Computed values

formula & symmetry & theory & remark & calculated direct gap E$_g$^dir [eV] \\
\hline
RbTbSe2 & R-3m & HSE06 & 4f levels left out & 3.54 \\